DFT results

BEEF-vdW predicts that Mn4RhCo3 (I4/mmm) has a density of states within about 0.2 eV of the Fermi level of 0.778 states/eV per atom, a spin polarisation near the Fermi level of 77.20 % and a largest spin moment on one atom of 3.016 μB.
r²SCAN predicts that the (001) surface of TiNb2Si6 (C222) (13.1 Å film) has a work function of 3.97 eV.
GAM predicts that Ti6GaSi (P-6m2) has a density of states within about 0.4 eV of the Fermi level of 0.980 states/eV per atom.
HSE06 gives In_{Ga} in Ca2Mg3Ga (R-3m) (1 out of 4) a density of states within about 0.4 eV of the Fermi level of 0.502 states/eV per atom.
GGA-PBEsol gives the (11-20) surface of B4P2AsSb (R3m) (8.4 Å film) a surface energy of 1.47 J/m².
r²SCAN gives Pt_{Fe} in CaMnFeSi2 (I-4m2) (1 out of 5) a lattice constant a of 3.899 Å, a lattice constant c of 10.52 Å, a mean distance from the doped site to its 4 nearest neighbours of 2.432 Å and a change in volume per atom of 1.278 %.
r2SCAN+rVV10 predicts that a neutral K vacancy in K2NaBi (P63/mmc) (32-atom cell) (remark: doubtful: the moment doesn't fit the electron count, so bands are partly filled on this k-mesh) has a net spin moment of the cell of 0.705 μB and a largest spin moment on one atom of 0.102 μB.
HSE06@PBE predicts that the (100) surface of Ge4Si (C2/m) (11.5 Å film, hydrogen-capped) has an electron affinity of 3.31 eV.
TASK gives a (100) slab of CdHg4STe4 (Imm2) (t_film = 9.0 Å) an ionization potential of 5.29 eV.
GGA-PBEsol predicts that CsRbNaYCl6 (F-43m) (remark: doubtful) has a hole mass (harmonic mean over directions) of 1.717 m_e.
r²SCAN gives a (010) slab of Ag2SiTe3 (Cc) (t_film = 19.9 Å) an ionization potential of 5.18 eV.
PET-MAD-S 1.6 (machine-learned potential) gives a (100) slab of SrRhGa3 (I4mm) (t_film = 10.8 Å) a surface energy of 0.96 J/m².